Calculated properties

## amorphous In-Ga oxide (In:Ga = 1:5), H atom (neighbours Ga at 1.58 Å (which has 3 O), In at 2.17 Å (5 O); nearest O at 2.44 and 2.59 Å) at an O vacancy with one H 3.0 Å away (charge -1; as H on metal; the missing O was bonded to 3 Ga; the metals nearest to the vacant site are Ga at 1.4 Å, Ga at 1.7 Å, Ga at 2.2 Å, Ga at 3.5 Å and Ga at 3.5 Å)
r²SCAN results
remark: such values missed their lab check, which had only other elements; a learned potential made the glass; metals trap two of the electrons, and in HSE06 such forms are almost never as stable as charge +1; includes a lasting rearrangement of the glass
nuclear quadrupole coupling constant C_Q of ²H: 0.080 MHz
asymmetry parameter of the nuclear quadrupole interaction: 0.13

## amorphous GaZnO_x (Ga/Zn = 1/5), H atom (of a hydroxyl; nearest O at 0.983 and 2.12 Å; its O has Ga at 1.86 Å (which has 4 O), Zn at 2.05 Å (4 O)) at interstitial H (charge -1; as a hydroxyl; nearest metals Ga at 2.4 Å, Zn at 2.4 Å, Zn at 2.8 Å, Zn at 3.0 Å and Zn at 3.1 Å)
r²SCAN results
remark: such values missed their lab check, which had only other elements; a learned potential made the glass; metals trap two of the electrons, and in HSE06 such forms are almost never as stable as charge +1; includes a lasting rearrangement of the glass
nuclear quadrupole coupling constant C_Q of ²H: 0.245 MHz
asymmetry parameter of the nuclear quadrupole interaction: 0.04